Calculated properties

3C-carborundum in No. 216, lithium dopant on a carbon site, net charge +3, off-centre Li in the optimised geometry, akin to an interstitial with an adjacent vacancy
functional: DFT (r2SCAN)
Li self-force constant along the softest principal axis: 8.7 eV/Å²
intermediate principal value of the onsite force-constant tensor Φ_ii of the lithium atom: 13.0 eV/Å²
on-site force constant of Li along the stiffest direction: 13.0 eV/Å²

carbon in No. 227, substitutional lithium atom, charge state +1, 2 unpaired electrons, off-center Li
functional: DFT (PBEsol)
remark: from a small supercell, whose images affect the defect strongly; rough, as a distortion around the defect is nearly unstable
Li self-force constant along the softest principal axis: 2.5 eV/Å²
intermediate principal value of the onsite force-constant tensor Φ_ii of the lithium atom: 19.3 eV/Å²
on-site force constant of Li along the stiffest direction: 19.6 eV/Å²

alpha-gallium sesquioxide in No. 167, interstitial lithium atom, defect charge of +1
functional: DFT (PBEsol)
Li self-force constant along the softest principal axis: 3.3 eV/Å²
intermediate principal value of the onsite force-constant tensor Φ_ii of the lithium atom: 3.3 eV/Å²
on-site force constant of Li along the stiffest direction: 13.1 eV/Å²